DFT results

formula  space group  functional  work function φ [eV]
Ga3Zr5(112)  I4/mcm, #140  r2SCAN  3.6
BMnY(010)  Cmcm, #63  r2SCAN  3.7
Ag3Mg5(211)  I4/mcm, #140  r2SCAN  3.6
S6Sc5(10-1)  C2/m, #12  r2SCAN+rVV10  3.2